Crystal  System  Theory  Remark  Adsorption energy before reaction (negative if bound) [eV]  Reaction energy (from the separated reactants to the product) [eV]
amorphous SiO₂ with a free OH coverage of 1.4 per nm²  ligand transfer O* + POCl3 → O-POCl2* + Cl*, which hands Cl to a top Si atom (originally bonded to 4 O), surface unit cell of 1.45 nm²  rev-vdW-DF2//r2SCAN+rVV10  not checked against measurements; one patch of a glass that a learned potential made; the site is in a strained three-membered ring; the surface is metastable, as it has a lower form  -0.73  -1.68